Calculated properties

Calculations on the (130) surface of TaW5 [Cmmm] with r2SCAN meta-GGA yield a surface energy γ of 3.74 J/m².

Calculations on the Gd-Cd-Sn compound GdCd2Sn [P4/mmm, #123] with r2SCAN meta-GGA yield a max. atomic moment of 7.21 μB, a saturation magnetic polarisation Js of 0.00 T, an abs((N_↑ − N_↓)/(N_↑ + N_↓)) at EF of 0.00 % and a min(E_non-FM) − EFM of -29 meV per magnetic atom.

Calculations on Li on Hg's site in HgCd2S3 [Cc] with the study of a defect (r2SCAN+rVV10, against HSE06's band edges) yield a defect formation energy E_f (EF at midgap, most favorable chemical potentials) of 0.37 eV.

Calculations on a (201)-oriented surface of neodymium rhodium antimonide (NdRh3Sb2) [C2/m, #12] with r2SCAN meta-GGA yield a workfunction of 3.16 eV.

Calculations on ordered Hf0.5Ti0.5 [Cmcm, #63] with r2SCAN meta-GGA yield a G of 60 GPa and an elastic modulus of 153 GPa.

Calculations on hafnium rhenium oxide (Hf9Re4O3) [P63/mmc, #194] with r2SCAN+rVV10 yield a ρ of 15.38 g/cm3, a formation energy ΔEcp relative to the most competing phases of -29 meV per atom, a cohesive energy of 7.60 eV atom⁻¹ and a density of states at the Fermi level of 0.53 per eV per atom.

With r2SCAN meta-GGA, we obtain for a (01-13)-oriented surface of Ti-Ni-Ga compound Ti3Ni4Ga2 [P-3m1, #164] (spin-paired calculation) a workfunction of 4.49 eV.

Calculations on Sb4 Sc5 Se1 [Immm, #71] with r2SCAN+rVV10 yield a B0 of 75 GPa.

With r2SCAN+U, we obtain for yttrium copper chromium oxide (Y24Cu7CrO48) [P-1, #2] a B0 of 150 GPa.

Calculations on the Ti-Ta-Re compound Ti6TaRe2 [I4/mmm, #139] with r2SCAN meta-GGA yield a V/N of 16.5 Å³/atom.

With r2SCAN meta-GGA, we obtain for Sc4TiN5 [I4/m] a weighted surface energy of the Wulff shape of 1.367 J/m², a flatness of the Wulff construction of 1.03, an elongation of the equilibrium morphology of 1, a sphericity of the equilibrium crystal shape of 0.81 and a formation energy ΔEf for a 5 nm crystallite of -1.994 eV atom⁻¹.

With r2SCANh, we obtain for In32O47S [C2] a theoretical fundamental gap including spin–orbit effects of 2.18 eV, a ρ of 7.24 g/cm3 and a formation energy ΔEcp relative to the most competing phases of 39 meV per atom.

Calculations on Mg7In8CrF40 [P-1] with r2SCAN meta-GGA yield a G of 38 GPa and an elastic modulus of 99 GPa.

With the study of a defect (r2SCAN, against HSE06's band edges), we obtain for a Cu_i center in Al2 Cu2 S1 Se3 [C2, #5] a defect formation energy E_f (EF at midgap, most favorable chemical potentials) of 1.66 eV and a formation energy of the interstitial with the Fermi level at midgap, referenced to the pure element of 1.66 eV.

With r2SCAN+rVV10, we obtain for Ga3 N20 O56 Ru1 [C2, #5] (remark: the magnetic order is undecided) a max. atomic moment of 0.64 μB, a saturation magnetic polarisation Js of 0.01 T and a min(E_non-FM) − EFM of 0.0 meV per magnetic atom.

Calculations on scandium antimonide (Sc5Sb2) [Cmcm, #63] with r2SCAN+rVV10 (remark: the magnetic order is undecided) yield a net magnetic moment μ of 0.05 Bohr magnetons per atom.

With r2SCAN meta-GGA, we obtain for niobium antimonide (Nb3Sb) [I-42m, #121] an elongation of the equilibrium morphology of 1.1, a flatness of the Wulff construction of 1, a percentage of total facet area from the dominant form in the equilibrium morphology of 45 %, a weighted surface energy of the Wulff shape of 1.52 J/m², a formation energy ΔEf for a 5 nm crystallite of 0.077 eV atom⁻¹ and a sphericity of the equilibrium crystal shape of 0.93.

Calculations on ordered Ba0.5Ca0.5Te2 [I422, #97] with HSE06 hybrid DFT yield a theoretical VBM–CBM gap of 0.92 eV.

With an optimally tuned hybrid with spin-orbit coupling, we obtain for silver magnesium indium selenide (AgMg2InSe4) [Pmn21, #31] a theoretical VBM–CBM gap of 2.81 eV.

Calculations on cementite-type triiron boride with r2SCAN meta-GGA yield a V/N of 9.9 Å³/atom.

With r2SCAN meta-GGA, we obtain for a (0001)-oriented surface of alpha-hafnium metal (remark: on (0001), with the saddle 0.46 eV below the gas) a r2SCAN H2O(g) dissociative chemisorption barrier of 0.00 eV.

Calculations on the (011) surface of NiGeSb [Pbca] (no spin) with r2SCAN+rVV10 yield a workfunction of 4.74 eV.

Calculations on calcium zinc phosphide (CaZn2P2) [P-3m1, #164] with r2SCAN+rVV10 yield a theoretical smallest direct band-gap energy Eg,dir of 1.44 eV.

With r2SCAN+rVV10, we obtain for hafnium osmium molybdenum oxide (Hf6OsMo11O48) [Cm, #8] a G of 23 GPa and an elastic modulus of 56 GPa.